DFT results

trigonal ordered Mg0.25Hg0.75Se0.75Te0.25 [#156], +1.5% equibiaxial strain in (11-20) | r2SCAN meta-GGA | unit cell dimension a 4.443 Å | unit cell dimension c 14.58 Å | ρ_calc 6.703 g/cm3 | mean nearest-neighbor separation 2.678 Å | distance from tellurium to the closest atom in its first coordination shell 2.797 Å | longest Te bond length in the first coordination shell 2.858 Å
orthorhombic ordered Ba0.5Sr0.5MgIn3 [#21], -1.5% equibiaxial strain in (001) | r2SCAN meta-GGA | mean density of states in a window of roughly ±0.2 eV centred on EF 0.286 states/eV per atom | energy difference ΔE with respect to the unstrained lattice 3.611 meV per atom | average of the two in-plane principal stresses (tension taken as positive) -1.403 GPa
tetragonal Cu5Au2Al [#139] | MACE-MPA-0 (machine-learned potential) | lowest Γ-point phonon frequency excluding acoustic modes (imaginary reported as negative) 60.35 cm-1
tetragonal GdSH [#129] | MACE-MPA-0 (machine-learned potential) | atomic volume 16.2 Å^3/atom